DFT results

Compound & Symmetry & Case & Functional & Remark & Result \\
\hline
SrIn2PbCl6 & R3 & on the lattice of CaIn2PbCl6 & r2SCAN & - & wavenumber of the lowest-lying optical phonon at the Brillouin zone centre (negative if imaginary) 39.52 1/cm; mean electronic dielectric constant ε∞ 3.591; n∞ (orientational average) 1.895; optical birefringence (extraordinary minus ordinary) -0.035 \\
Co1 Ni1 Pt2 & P2/m, no. 10 & (001)-plane biaxial strain: +2.4% & PBEsol & - & wavenumber of the lowest-lying optical phonon at the Brillouin zone centre (negative if imaginary) 74.74 1/cm \\
C1 Sn7 & Pm, no. 6 & shear strain of +1.8% between the [001] and [010] directions & SevenNet-l3i5 (machine-learned potential) & - & wavenumber of the lowest-lying optical phonon at the Brillouin zone centre (negative if imaginary) 29.61 1/cm \\
B4P2AsSb & P-4m2 & - & PET-MAD-S 1.6 (machine-learned potential) & - & wavenumber of the lowest-lying optical phonon at the Brillouin zone centre (negative if imaginary) 129.7 1/cm \\
Ba1 I6 Sn2 & R-3m, no. 166 & - & r2SCAN+rVV10 & - & wavenumber of the lowest-lying optical phonon at the Brillouin zone centre (negative if imaginary) 14.13 1/cm \\
Pb1 S2 Ti1 Zr1 & Cmcm, no. 63 & - & HSE06 & - & wavenumber of the lowest-lying optical phonon at the Brillouin zone centre (negative if imaginary) -145.2 1/cm \\
ordered CuIn0.5Ga0.5SeTe & C2, no. 5 & (001)-plane biaxial strain: -3% & PBEsol & - & wavenumber of the lowest-lying optical phonon at the Brillouin zone centre (negative if imaginary) 47.59 1/cm \\
Ba1 Ru2 Sb2 & I4/mmm, no. 139 & - & PET-OMat-S (machine-learned potential) & - & wavenumber of the lowest-lying optical phonon at the Brillouin zone centre (negative if imaginary) 76.85 1/cm \\
Ge2 Hg1 Ni1 Y1 & I-4m2, no. 119 & at the lattice parameters of YNiHgSi2 & HSE06 & - & wavenumber of the lowest-lying optical phonon at the Brillouin zone centre (negative if imaginary) 39.00 1/cm \\
B11 TiCu & - & (100)-plane biaxial strain: -1.2% & GAM & - & wavenumber of the lowest-lying optical phonon at the Brillouin zone centre (negative if imaginary) 191.7 1/cm \\
BaCu2S2 & I41/amd & - & r2SCAN+D3(BJ) & - & wavenumber of the lowest-lying optical phonon at the Brillouin zone centre (negative if imaginary) 29.07 1/cm; mean electronic dielectric constant ε∞ 5.477; n∞ (orientational average) 2.340 \\
Ag1 Au1 Ta1 & P4/nmm, no. 129 & - & PBEsol & - & wavenumber of the lowest-lying optical phonon at the Brillouin zone centre (negative if imaginary) 44.81 1/cm; phonon contribution to the basal-plane electrical resistivity at 300 K 8.010 micro-ohm cm; phonon-limited resistivity along the c axis at 300 K 21.51 micro-ohm cm; electron-phonon coupling constant λ 0.290; mean free path of electrons at 300 K 15.08 nm \\
RbAg3Te2 & P-3m1 & - & LDA & doubtful: it relaxed to a cell whose proportions differ from the given one's by over 8% & wavenumber of the lowest-lying optical phonon at the Brillouin zone centre (negative if imaginary) 40.33 1/cm \\
N2 Ti1 V1 W2 & Imm2, no. 44 & - & PET-OMAD-S (machine-learned potential) & - & wavenumber of the lowest-lying optical phonon at the Brillouin zone centre (negative if imaginary) 128.3 1/cm \\
CsC2O2 & C2/m & +2.4% uniaxial strain along [010] & r2SCAN & - & wavenumber of the lowest-lying optical phonon at the Brillouin zone centre (negative if imaginary) 53.26 1/cm; mean electronic dielectric constant ε∞ 2.651; n∞ (orientational average) 1.628 \\
Hf1 S6 Ti2 & P-31m, no. 162 & - & LDA & - & wavenumber of the lowest-lying optical phonon at the Brillouin zone centre (negative if imaginary) 85.91 1/cm \\
NiAs-type titanium(II) selenide & P6_3/mmc, no. 194 & (11-20)-plane biaxial strain: +1% & HSE06 & - & wavenumber of the lowest-lying optical phonon at the Brillouin zone centre (negative if imaginary) 173.3 1/cm \\
Be1 Cd2 Te4 Zn1 & R3m, no. 160 & (0001)-plane biaxial strain: +1% & PBEsol & - & wavenumber of the lowest-lying optical phonon at the Brillouin zone centre (negative if imaginary) 26.73 1/cm \\
Co1 W1 & Pmma, no. 51 & - & PET-MAD-S 1.6 (machine-learned potential) & - & wavenumber of the lowest-lying optical phonon at the Brillouin zone centre (negative if imaginary) 41.10 1/cm \\
F6 Pd1 Sn1 & R-3, no. 148 & - & PBEsol & - & wavenumber of the lowest-lying optical phonon at the Brillouin zone centre (negative if imaginary) 54.04 1/cm \\
Cd1 Ga2 Ti1 & P4/mmm, no. 123 & - & HSE06 & - & wavenumber of the lowest-lying optical phonon at the Brillouin zone centre (negative if imaginary) 114.8 1/cm \\
Cu1 P1 S3 & P4_2/mnm, no. 136 & pressure: 2 GPa & r2SCAN & - & wavenumber of the lowest-lying optical phonon at the Brillouin zone centre (negative if imaginary) 44.68 1/cm; mean electronic dielectric constant ε∞ 6.854; n∞ (orientational average) 2.618 \\
Cu1 Ga1 Te4 Zn2 & I-42m, no. 121 & - & Hartree-Fock & - & wavenumber of the lowest-lying optical phonon at the Brillouin zone centre (negative if imaginary) 59.59 1/cm \\
Hf2TiSiO8 & I-4m2 & at 6 GPa & r2SCAN & - & wavenumber of the lowest-lying optical phonon at the Brillouin zone centre (negative if imaginary) 92.13 1/cm; mean κ_lat (T = 300 K) 5.665 W/m·K; basal-plane (⊥ c) lattice thermal conductivity at T = 300 K 5.670 W/m·K; lattice thermal conductivity κL along c at 300 K 5.655 W/m·K; average κL at 300 K (isotopically pure) 5.679 W/m·K \\